DFT results

BeRb2Se2 [#72] by r2SCAN+rVV10 => density 3.89 g cm⁻³, formation energy with respect to competing phases -42 meV per atom, atomisation energy per atom 3.42 eV/atom
palladium thiophosphate (Pd3P2S8) [#164] by r2SCAN+rVV10 => density 3.57 g cm⁻³, formation energy with respect to competing phases -43 meV per atom, atomisation energy per atom 3.84 eV/atom
rhombohedral PZO [#161] by r2SCAN => density 7.90 g cm⁻³, formation energy with respect to competing phases 33 meV per atom, atomisation energy per atom 6.12 eV/atom [experiment: PbZrO3 (Pbam): density 8.3 g/cm³]
SrNiCuSi [R3m] by PBEsol => density 5.34 g cm⁻³, D(EF) 0.45 per eV per atom
AuCuTe [#63] by r2SCAN+rVV10 => density 9.73 g cm⁻³, formation energy with respect to competing phases 118 meV per atom, atomisation energy per atom 3.43 eV/atom, D(EF) 0.14 per eV per atom
PdBr2F [#71] by HSE06+D3 => density 5.58 g cm⁻³
CsGeSe3 [C2/c] by r2SCAN+rVV10 => density 4.37 g cm⁻³, formation energy with respect to competing phases 66 meV per atom, atomisation energy per atom 3.29 eV/atom [experiment: CsGeSe3 (orthorhombic): density 4.319 g/cm³ (single crystal, calculated from X-ray cell)]
Zn2P2Se6 [P-31m] by r2SCAN+rVV10 => density 4.84 g cm⁻³, atomisation energy per atom 3.05 eV/atom